Chevrel-phase Mo6CoSe8 by DFT (r2SCAN) => volume 20.2 Å³/atom
Ga4O5 [Pnma] by DFT (r2SCAN) => volume 12.0 Å³/atom